When an O atom (bonded to 2 In, 1 Ga and 1 Zn; 3.55 Å from the defect) at interstitial H (charge +1; as a hydroxyl; nearest metals Ga at 2.5 Å, Zn at 2.6 Å, Zn at 2.7 Å, In at 2.7 Å and Zn at 3.1 Å) in amorphous InGaZnO4 is calculated with r²SCAN (remark: such values missed their lab check; a learned potential made the glass), the ¹⁷O quadrupolar coupling constant C_Q is 3.77 MHz and the quadrupolar asymmetry is 0.72. When an S atom (in F4S, which has no bond to the surface; bonded to 4 F) of reacted SF6 (split into F4S (with no bond to the surface) and 2 × F (on Si)) on dimerized Si(100) (2×1) fully covered by OH/H pairs, one per dimer, with the OH groups in line along one side of the row (coverage 0.85 per nm²) is calculated with r²SCAN ΔSCF on r²SCAN+rVV10 geometries (remark: not checked against measurements; other products may be lower; less sure, as electrons probably drifted into a level that the hole pulls down; a charge-transfer final state, so the main line may lie higher), the S 2p3/2 chemical shift referenced to the sulfur atom bonded to 6 F in the free SF$_6$ molecule is -6.43 eV and the final-state effect on the S 2p3/2 core-electron binding energy shift from S bonded to 6 F in gaseous SF$_6$ is -2.75 eV. We ran optB88-vdW//rev-vdW-DF2 on Ni(CO)$_4$ adsorbed on (110)-oriented, Al/Ni-terminated NiAl after prior adsorption of 4.3 CO per nm² (0.94 nm² cell) (remark: the same calculation in rev-vdW-DF2 missed its lab check on clean surfaces; an adsorbed state may be short-lived; it may split as it lands) and found that its energy of adsorption (negative = exothermic) is -0.52 eV and its change in adsorbate binding energy from the clean surface (positive = weakened, negative = strengthened) is 0.05 eV. When the reaction Ti(N(CH3)2)3(Cp)* → Ti(CH3NCH2)(N(CH3)2)2(Cp)* + H* on Al-terminated γ-TiAl(110) is calculated with harmonic transition-state theory on RPBE//rev-vdW-DF2 (remark: the reactant is unbound in this method, so this means little), the decadic logarithm of the forward rate coefficient in s⁻¹ at 200 °C is -1.7, the decadic logarithm of the forward rate coefficient in s⁻¹ at 300 °C is 0.8 and the decadic logarithm of the forward rate coefficient in s⁻¹ at 400 °C is 2.5. When a Cu$_{Ga}$ center in α-gallium oxide is calculated with r²SCAN with HSE06 band edges (remark: less sure for a partly filled d or f shell; the host's gap may be too narrow; this method missed its lab check), the charge-state transition level (+1/0) referenced to the VBM is 0.95 eV, the charge-state transition level (+1/0) under the CBM is 3.68 eV, the charge-state transition level (0/-1) referenced to the VBM is 2.77 eV and the charge-state transition level (0/-1) under the CBM is 1.87 eV. When an In atom (bonded to 6 O; 2.21 Å from the defect) at an O vacancy (charge +2; the missing O was bonded to 2 In, 1 Ga and 1 Zn; nearest metals Zn at 2.0 Å, In at 2.2 Å, Ga at 2.3 Å, In at 2.6 Å and Zn at 3.1 Å) in amorphous mixed oxide of indium, gallium and zinc in the atomic proportions 4:2:3 is calculated with r²SCAN (remark: not checked against measurements; a learned potential made the glass; without the cell's charged background, about 0.2 eV higher per unit of positive charge; with the core hole its sign may differ), the In 1s XPS binding energy shift (initial-state approximation) referenced to the mean of all In sites in the defect-free film is 0.08 eV and the ΔE$_B$(In 1s, initial state) with respect to the same site in the defect-free cell is 0.34 eV. When the decomposition of chemisorbed or physisorbed Hf(NH$_2$)I$_4$ to surface-bound Hf(NH)I$_4$ and H on Hf/N-terminated HfN(100) is calculated with harmonic transition-state theory on RPBE//rev-vdW-DF2 (remark: the program warned about an electronic state), the decadic logarithm of the forward rate coefficient in s⁻¹ at 200 °C is -0.4, the decadic logarithm of the forward rate coefficient in s⁻¹ at 300 °C is 1.9, the decadic logarithm of the forward rate coefficient in s⁻¹ at 400 °C is 3.5 and the log10 of the reverse rate coefficient in s⁻¹ per surface site at 300 °C, for unit coverages of the reacting species is -3.3. When adsorbed atomic N on clean C54-TiSi$_2$(001) slab (coverage 0.64 per nm²) is calculated with r²SCAN on r²SCAN+rVV10 geometries (remark: the thin slab distorts; the surface is metastable, as it has a lower form), the work function Φ of the adsorbate/substrate system is 3.84 eV.